Computed values

CaMgSi (P-6m2), (11-20) surface, 6.9 Å film; vdW-DF-C09; work function: 3.2 eV
GeIn2Te4, 2D sheet; DFT-PBEsol; work function: 5.2 eV
4H-Ag (P63/mmc), (0001) facet, 4.7 Å film; DFT (LDA); work function: 5.0 eV; vs experiment: Ag (phase not stated): work function 4.26 eV (relatively uncertain value, photoemission)
PbGe (R-3m), (11-20) surface, 6.9 Å film; DFT (LDA); work function: 4.3 eV
kagome FeGe, (10-10) facet, 10.0 Å film; DFT-PBE; work function: 4.4 eV
HfNiSi4 (R-3m), (11-20) facet, 5.5 Å film; DFT-PBEsol; work function: 4.6 eV
NiSi (Pmmn), (100) facet, 10.4 Å film; DFT-PBE; work function: 4.7 eV; vs experiment: NiSi (Pnma): work function 4.82 eV
AgRu (P-6m2), (11-20) facet, 6.7 Å film; DFT-PBEsol; work function: 4.5 eV
HfTe3 (P21/m), sheet, 2 layers; PBE+D3(BJ); work function: 4.6 eV
Fe2AsCl, point defect Te(Cl) in a sheet, 11.1% Te; DFT-PBEsol (remark: doubtful); work function: 5.1 eV
Ni3Sn4 (C2/m), (110) facet, 7.8 Å film; DFT (LDA); work function: 4.7 eV
In6Al (C2/m), (100) facet, 11.7 Å film; DFT (r2SCAN); work function: 4.0 eV
TiNbCN (P4/mmm), (110) surface, 6.5 Å film; DFT (r2SCAN); work function: 3.3 eV
AgCrS2 (R3m), (11-20) facet, 5.3 Å film; DFT (r2SCAN); work function: 5.4 eV
ordered Ga0.5Al0.5Sb (Cm), (010) facet, 11.0 Å film; DFT-PBE; work function: 4.3 eV
WC-type NbN (P-6m2), (11-20) facet, 10.3 Å film; DFT-PBEsol; work function: 4.1 eV; vs experiment: NbN (phase not stated): work function 3.92 eV
ordered W0.5Mo0.5, film, in (001) orientation,, about 13 Å thick ({110} on the underlying cubic axes); DFT-PBEsol; work function: 4.8 eV
YCl (R-3m), 2D sheet, 2 layers; PBE+D3(BJ); work function: 4.8 eV
Si2CGe (R3m), (11-20) facet, 7.0 Å film; revPBE; work function: 4.6 eV
ZrTiSi4 (P2/c), (001) surface, 6.4 Å film; vdW-DF-C09; work function: 4.1 eV
IrCo6 (R-3), (10-11) surface, 8.3 Å film; DFT-PBEsol; work function: 4.5 eV
beta-MnB, (001) facet, 6.2 Å film; DFT-PBE; work function: 4.7 eV
W, film, in (111) orientation,, about 7 Å thick, with Fe for the outermost W; DFT-PBE; work function: 4.4 eV
face-centered cubic Co, (111) facet, 8.1 Å film; DFT (LDA); work function: 5.3 eV; vs experiment: Co (fcc, Fm-3m): work function 5 eV
CrSi (P213), (001) facet, 6.8 Å film; DFT-PBEsol (remark: doubtful); work function: 4.5 eV; vs experiment: CrSi (P213): work function 3.47 eV (298 K)
1T-Nb2CS2, 2D sheet, 2 layers; PBE+D3(BJ); work function: 5.6 eV
α-ThSi2-type LaSi2, (100) facet, 4.3 Å film; DFT-PBEsol; work function: 3.0 eV
VWSi4 (Cmmm), (010) facet, 3.9 Å film; DFT (r2SCAN); work function: 4.4 eV
Fe2P-type Pt2Ge (P-62m), (10-10) surface, 17.7 Å film; DFT-PBE; work function: 5.0 eV
zinc blende TaC, (110) facet, 8.5 Å film; WC; work function: 4.0 eV; vs experiment: TaC (Fm-3m): work function 3.8 eV
HfC, film, in (001) orientation,, about 9 Å thick, with Ta for the outermost Hf; DFT-PBE (remark: doubtful); work function: 3.8 eV
TiNbO4 (P21/c), (001) surface, 10.2 Å film; DFT-PBE; work function: 4.0 eV